Computed values

Formula  System  Functional  Remark  Result
dmap adsorbed on Ni/Si-terminated NiSi(111) precovered with 10.4 O per nm²  1.16 nm² cell, dmap: 1-dimethylamino-2-propoxide  rev-vdW-DF2  this method missed its lab check on clean surfaces; the surface itself rearranges; the layer rearranges into a lower form than its reference; the layer has a lower arrangement that the search missed; the search may have missed a lower arrangement of the layer; may include a further rebuilding of the surface  formation energy (against CH4(g), H2O(g), NH3(g) and H2(g)) 1.93 eV; change in adsorption energy from the clean surface (positive if weaker) -0.47 eV
H adatom on Mo(110) already carrying 5.3 CH$_{3}$ species/nm²  1.12 nm² cell  rev-vdW-DF2  this method missed its lab check on clean surfaces  formation energy (against H2(g)) -0.63 eV; change in adsorption energy from the clean surface (positive if weaker) 0.07 eV